Simulation summary

Crystal & System & Functional & Remark & Result \\
\hline
silicon-rich hydrogenated amorphous silicon nitride (SiN:H) with 13% H (modelled as Si52N56H16) & one NH3 molecule, at one cell's bottleneck, centred 1.74 Å from the nearest atom of the undisturbed glass, closest contact H to N 1.57 Å & PBE0-D3(BJ) on r²SCAN+rVV10 geometries & not checked against measurements; the glass is a bond-switching model; for the intact gas, which may also react with the glass; the gas reacts beyond the saddle; a lower path may be missing & percolation barrier for permeation through the glass, measured from the free gas 4.12 eV; diffusion activation energy ED (maximum along the most favourable pathway through the glass, measured from the most stable site) 4.83 eV \\
GeO₂ (amorphous) & one H2 molecule, at one cell's bottleneck, in a ring of 9 Ge and 9 O atoms, centred 2.29 Å from the nearest atom of the undisturbed glass, closest contact H to O 2.42 Å & PBE0-D3(BJ) on r²SCAN+rVV10 geometries & not checked against measurements; a learned potential made the glass; the top is approximate, as no saddle converged & percolation barrier for permeation through the glass, measured from the free gas 0.19 eV; diffusion activation energy ED (maximum along the most favourable pathway through the glass, measured from the most stable site) 0.33 eV \\
amorphous H₁₂Si₁₀₈ (a-Si:H, 10 at.% H) & one Kr atom, at one cell's bottleneck, in a ring of 11 Si atoms, centred 1.74 Å from the nearest atom of the undisturbed glass, closest contact Kr to H 2.46 Å & PBE0-D3(BJ) on r²SCAN+rVV10 geometries & not checked against measurements; a learned potential made the glass; bonds of the glass change & percolation barrier for permeation through the glass, measured from the free gas 4.50 eV; diffusion activation energy ED (maximum along the most favourable pathway through the glass, measured from the most stable site) 4.78 eV \\
MgAl₂O₄ (amorphous) & one Ne atom & rev-vdW-DF2 on r²SCAN+rVV10 geometries & not checked against measurements; a learned potential made the glass & median permeation barrier over 5 cells (highest point on the lowest-barrier path through the glass, relative to the free gas) 2.51 eV; median diffusion activation energy ED (5 cells, maximum along the most favourable pathway through the glass, measured from the most stable site) 2.22 eV \\
amorphous Ta2O5 & one triplet O2 molecule, at one cell's bottleneck, in a ring of 6 Ta and 6 O atoms, centred 1.8 Å from the nearest atom of the undisturbed glass, closest contact O to O 2.25 Å & r²SCAN on r²SCAN+rVV10 geometries & not checked against measurements; a learned potential made the glass; bonds of the glass change; the search can miss sites where the gas takes an electron or reacts; the barrier is only a lower bound for its path; one of the path's saddles is unconfirmed, so the barrier may be too low; a lower path may be missing & percolation barrier for permeation through the glass, measured from the free gas 3.54 eV; diffusion activation energy ED (maximum along the most favourable pathway through the glass, measured from the most stable site) 2.82 eV \\
Na₂Si₂O₅ (amorphous) & one triplet O2 molecule, at one cell's bottleneck, in a ring of 3 Na, 3 Si and 6 O atoms, centred 1.8 Å from the nearest atom of the undisturbed glass, closest contact O to Na 2.35 Å & r²SCAN+rVV10 & not checked against measurements; a learned potential made the glass; bonds of the glass change; the search can miss sites where the gas takes an electron or reacts; one of the path's saddles is unconfirmed, so the barrier may be too low & percolation barrier for permeation through the glass, measured from the free gas 0.71 eV; diffusion activation energy ED (maximum along the most favourable pathway through the glass, measured from the most stable site) 0.86 eV; permeation-barrier zero-point correction ΔE_ZPE 0.04 eV \\
WO₃ (amorphous) & one N2 molecule, one amorphous cell, at the diffusion path's bottleneck, nearest atom 3.27 Å from its center in the gas-free matrix, minimum penetrant–matrix distance N–O 3.15 Å & r²SCAN on r²SCAN+rVV10 geometries & not checked against measurements; a learned potential made the glass; its cells are open ones, with large voids; the gas only turns or shifts at the saddle; a lower path may be missing; the top is approximate, as no saddle converged & percolation barrier for permeation through the glass, measured from the free gas -0.04 eV; diffusion activation energy ED (maximum along the most favourable pathway through the glass, measured from the most stable site) 0.07 eV \\
amorphous La2Si2O7 & one N2 molecule, at one cell's bottleneck, centred 1.68 Å from the nearest atom of the undisturbed glass, closest contact N to O 2.44 Å & PBE0-D3(BJ) on r²SCAN+rVV10 geometries & not checked against measurements; a learned potential made the glass; bonds of the glass change; what the saddle joins is unconfirmed; the barrier is only a lower bound for its path; one of the path's saddles is unconfirmed, so the barrier may be too low & percolation barrier for permeation through the glass, measured from the free gas 2.16 eV; diffusion activation energy ED (maximum along the most favourable pathway through the glass, measured from the most stable site) 1.90 eV \\
amorphous Ga2O3 & one Kr atom & rev-vdW-DF2 on r²SCAN+rVV10 geometries & not checked against measurements; a learned potential made the glass; in some cells a lower path may be missing, or the barrier is only a lower bound for its path & median permeation barrier over 5 cells (highest point on the lowest-barrier path through the glass, relative to the free gas) 4.79 eV; median diffusion activation energy ED (5 cells, maximum along the most favourable pathway through the glass, measured from the most stable site) 3.66 eV \\
amorphous SiOₓ with x = 1.75 (modelled as Si40O70) & one NH3 molecule, at one cell's bottleneck, in a ring of 8 Si and 8 O atoms, centred 2.12 Å from the nearest atom of the undisturbed glass, closest contact H to O 2.26 Å & r²SCAN+rVV10 & not checked against measurements; the glass is a bond-switching model & percolation barrier for permeation through the glass, measured from the free gas 0.60 eV; diffusion activation energy ED (maximum along the most favourable pathway through the glass, measured from the most stable site) 1.29 eV; permeation-barrier zero-point correction ΔE_ZPE 0.11 eV \\
GeSe (amorphous) & one H2O molecule, at one cell's bottleneck, in a ring of 8 Ge and 6 Se atoms, centred 2.29 Å from the nearest atom of the undisturbed glass, closest contact O to Ge 2.09 Å & rev-vdW-DF2 on r²SCAN+rVV10 geometries & not checked against measurements; a learned potential made the glass; a lower path may be missing & percolation barrier for permeation through the glass, measured from the free gas 0.81 eV; diffusion activation energy ED (maximum along the most favourable pathway through the glass, measured from the most stable site) 1.34 eV \\
HfAl₂O₅ (amorphous) & one H2 molecule, at one cell's bottleneck, in a ring of 4 Al, 2 Hf and 6 O atoms, centred 1.5 Å from the nearest atom of the undisturbed glass, closest contact H to O 2.08 Å & rev-vdW-DF2 on r²SCAN+rVV10 geometries & not checked against measurements; a learned potential made the glass; for the intact gas, which may also react with the glass & percolation barrier for permeation through the glass, measured from the free gas 1.51 eV; diffusion activation energy ED (maximum along the most favourable pathway through the glass, measured from the most stable site) 0.89 eV \\
amorphous LaAlO3 & one Ne atom & r²SCAN on r²SCAN+rVV10 geometries & not checked against measurements; a learned potential made the glass; in some cells the top is approximate, as no saddle converged & median permeation barrier over 5 cells (highest point on the lowest-barrier path through the glass, relative to the free gas) 1.95 eV \\
ZrSiO₄ (amorphous) & one triplet O2 molecule, at one cell's bottleneck, in a ring of 1 Zr, 5 Si and 6 O atoms, centred 1.55 Å from the nearest atom of the undisturbed glass, closest contact O to Zr 2.33 Å & PBE0-D3(BJ) on r²SCAN+rVV10 geometries & not checked against measurements; a learned potential made the glass; the search can miss sites where the gas takes an electron or reacts; a lower path may be missing & percolation barrier for permeation through the glass, measured from the free gas 2.41 eV; diffusion activation energy ED (maximum along the most favourable pathway through the glass, measured from the most stable site) 2.35 eV \\
amorphous Y2Si2O7 & one Ar atom, at one cell's bottleneck, in a ring of 2 Y, 3 Si and 5 O atoms, centred 1.6 Å from the nearest atom of the undisturbed glass, closest contact Ar to O 2.55 Å & r²SCAN on r²SCAN+rVV10 geometries & not checked against measurements; a learned potential made the glass; bonds of the glass change; a lower path may be missing & percolation barrier for permeation through the glass, measured from the free gas 3.37 eV; diffusion activation energy ED (maximum along the most favourable pathway through the glass, measured from the most stable site) 2.62 eV \\
MgSiO₃ (amorphous) & one N2 molecule, one amorphous cell, at the diffusion path's bottleneck, nearest atom 1.22 Å from its center in the gas-free matrix, minimum penetrant–matrix distance N–Mg 2.15 Å & PBE0-D3(BJ) on r²SCAN+rVV10 geometries & not checked against measurements; a learned potential made the glass; bonds of the glass change; counted from a lower form of the glass & percolation barrier for permeation through the glass, measured from the free gas 3.13 eV; diffusion activation energy ED (maximum along the most favourable pathway through the glass, measured from the most stable site) 3.36 eV \\
amorphous Ta3N5 & one He atom, at one cell's bottleneck, in a ring of 5 Ta and 5 N atoms, centred 1.65 Å from the nearest atom of the undisturbed glass, closest contact He to Ta 2.02 Å & PBE0-D3(BJ) on r²SCAN+rVV10 geometries & not checked against measurements; a learned potential made the glass; bonds of the glass change & percolation barrier for permeation through the glass, measured from the free gas 1.63 eV; diffusion activation energy ED (maximum along the most favourable pathway through the glass, measured from the most stable site) 1.52 eV \\
GeSe₂ (amorphous) & one Xe atom, one amorphous cell, at the diffusion path's bottleneck, nearest atom 2.04 Å from its center in the gas-free matrix, minimum penetrant–matrix distance Xe–Se 3.29 Å & r²SCAN on r²SCAN+rVV10 geometries & not checked against measurements; a learned potential made the glass; the top is approximate, as no saddle converged & percolation barrier for permeation through the glass, measured from the free gas 1.61 eV; diffusion activation energy ED (maximum along the most favourable pathway through the glass, measured from the most stable site) 1.33 eV \\
porous OSG (SiCOH) with CH3/Si = 2/3 (Si₂₇C₁₈O₄₅H₅₄ cell) & one NO molecule, one amorphous cell, at the diffusion path's bottleneck, nearest atom 2.99 Å from its center in the gas-free matrix, minimum penetrant–matrix distance N–H 2.86 Å & r²SCAN+rVV10 & not checked against measurements; the glass is a bond-switching model; the search can miss sites where the gas takes an electron or reacts; a lower path may be missing; the top is approximate, as no saddle converged & percolation barrier for permeation through the glass, measured from the free gas -0.12 eV; diffusion activation energy ED (maximum along the most favourable pathway through the glass, measured from the most stable site) 0.14 eV; permeation-barrier zero-point correction ΔE_ZPE 0.01 eV \\
Al₂SiO₅ (amorphous) & one Ne atom, at one cell's bottleneck, in a ring of 4 Al, 2 Si and 6 O atoms, centred 1.43 Å from the nearest atom of the undisturbed glass, closest contact Ne to O 2.23 Å & rev-vdW-DF2 on r²SCAN+rVV10 geometries & not checked against measurements; a learned potential made the glass & percolation barrier for permeation through the glass, measured from the free gas 2.12 eV \\
low-density amorphous SiO₂ network & one NO molecule, at one cell's bottleneck, in a ring of 8 Si and 8 O atoms, centred 2.39 Å from the nearest atom of the undisturbed glass, closest contact N to O 2.58 Å & r²SCAN+rVV10 & not checked against measurements; the glass is a bond-switching model; the search can miss sites where the gas takes an electron or reacts & percolation barrier for permeation through the glass, measured from the free gas 0.27 eV; diffusion activation energy ED (maximum along the most favourable pathway through the glass, measured from the most stable site) 0.58 eV; permeation-barrier zero-point correction ΔE_ZPE 0.04 eV \\
Si₂₂C₂₂O₃₃H₆₆ supercell representing low-k OSG (SiCOH) with one terminal methyl per Si & one Kr atom, one amorphous cell, at the diffusion path's bottleneck, nearest atom 1.96 Å from its center in the gas-free matrix, minimum penetrant–matrix distance Kr–H 2.66 Å & rev-vdW-DF2 on r²SCAN+rVV10 geometries & not checked against measurements; the glass is a bond-switching model & percolation barrier for permeation through the glass, measured from the free gas 0.83 eV; diffusion activation energy ED (maximum along the most favourable pathway through the glass, measured from the most stable site) 0.97 eV \\